Calculated properties

At the r2SCAN level, an O atom (bonded to 1 In, 1 Ga and 1 Zn; 2.83 Å from the defect) at an O vacancy holding one H (charge -1; as H on metal; the missing O was bonded to 2 Ga and 1 Zn; nearest metals Zn at 1.6 Å, Ga at 1.8 Å, Ga at 1.9 Å, Zn at 3.2 Å and In at 3.3 Å) in am-InGaZnO4 (remark: such values missed their lab check; a learned potential made the glass; it may ionize in a larger cell; metals trap two of the electrons, and in HSE06 such forms are almost never as stable as charge +1) shows a ¹⁷O quadrupole coupling C_Q (eQV_zz/h) of 3.98 MHz and an electric-field-gradient (EFG) asymmetry η of 0.42.